Computed values

1. PbCdTe$_2$ (R-3m), bismuth at the tellurium position, 1 out of 14: r²SCAN (remark: doubtful: it includes the strain energy of another functional's geometry) substitution energy E$_{sub}$ 1.47 eV
2. 1T-PtSe2 (P-3m1), Cl substituting for Se, 1 in 18: PBE+D3(BJ) substitution energy E$_{sub}$ 0.46 eV
3. Cd2Zn3Se3Te2 (Cm), P substituting for Se (next to 4 Zn), 1 in 9: GGA-PBEsol substitution energy E$_{sub}$ 1.45 eV
4. Ga$_5$Al$_2$PAs$_6$ (Cm), antimony at the arsenic position (site 5 of 6), 1 out of 18: PBE+D4 (remark: doubtful: it includes the strain energy of another functional's geometry) substitution energy E$_{sub}$ 0.64 eV
5. Mo$_2$S$_2$SeTe (P3m1), bismuth at the selenium position (site 1 of 2), 1 out of 6: DFT-LDA (remark: doubtful: it includes the strain energy of another functional's geometry) substitution energy E$_{sub}$ 2.06 eV
6. In$_3$Ga$_2$AlP$_6$ (Cm), zinc at the gallium position (site 2 of 2), 1 out of 6: r²SCAN (remark: doubtful) substitution energy E$_{sub}$ 0.87 eV
7. palladium thiophosphate (Pd$_3$P$_2$S$_8$) (P-3m1), tin at the phosphorus position, 1 out of 4: r2SCAN+D3(BJ) (remark: doubtful) substitution energy E$_{sub}$ 1.32 eV
8. TaMoS$_2$Se$_2$ (P3m1), phosphorus at the sulfur position (next to 3 Ta), 1 out of 8: PBE+D3(BJ) substitution energy E$_{sub}$ 2.00 eV
9. IrCoCuAl$_3$ (P4mm), gallium at the aluminum position (next to 4 Cu and 4 Ir), 1 out of 12: r²SCAN substitution energy E$_{sub}$ 0.87 eV
10. HfZr2S2Se4 (P3m1), Bi substituting for Se (site 3 of 4), 1 in 16: GGA-PBE (remark: doubtful: it includes the strain energy of another functional's geometry) substitution energy E$_{sub}$ 2.65 eV
11. α-trisilicon tetranitride, oxygen at the nitrogen position (site 2 of 4), 1 out of 16: r²SCAN (remark: doubtful: it includes the strain energy of another functional's geometry) substitution energy E$_{sub}$ 1.81 eV
12. Hf$_2$Zr$_2$CN$_3$ (R3m), oxygen at the nitrogen position (next to 6 Zr), 1 out of 12: r²SCAN (remark: doubtful) substitution energy E$_{sub}$ -1.72 eV